Calculated properties

[r2SCAN+rVV10] chalcopyrite ZnSiAs2 (I-42d), (102) surface: surface energy = 0.9 J/m²
[r2SCAN] Mo2F (molybdenum fluoride) (No. 164), (10-13) surface plane (remark: perhaps lowered by a distortion): surface energy = 0.8 J/m²
[r2SCAN+rVV10] Ba8PtHf7O24 (barium platinum hafnium oxide) (No. 164), (10-13) surface plane (remark: may be polar): surface energy = 1.4 J/m²
[r2SCAN] CaSn2O5 (calcium tin oxide) (No. 63), (110) surface plane: surface energy = 0.8 J/m²
[PBEsol] Sc7Ti4N12 (scandium titanium nitride) (No. 2), (1-10) surface plane: surface energy = 1.5 J/m²
[r2SCAN+rVV10] Hf2Sb3 (hafnium antimonide) (No. 129), (001) surface plane: surface energy = 0.8 J/m²
[r2SCAN] ordered Hf0.5Zr0.5Cu(010) surface (No. 1): surface energy = 1.8 J/m²
[r2SCAN+rVV10] CdGa4As2Se4 (C222), (031) surface: surface energy = 0.7 J/m²